[DFT-r2SCAN] Fe on Ga's site near the interface of Al2O3 on GaN(0001), 3.4 Å into the GaN from interface 1, the Ga face, (0001), of GaN against Al2O3 (remark: one site in one model; shallow levels aren't counted): stable charge across the gap of GaN = 0.00 e